r2SCAN+rVV10 gives an isolated slab with 6 metal-atom layers built from bulk P42/nmc ZrO2 in the (101) orientation (indexed on a 3.6 × 3.6 × 5.2 Å cell, with 2 H2O taken up on each face, doped with 1 Al for Zr and 1 interstitial H per 45 Å² cell, dopants in the second cation layer) (remark: this method missed its lab check; the doped film is only metastable with the dopants in the middle) a segregation energy relative to the film center (negative = favorable) of -0.610 eV per Al.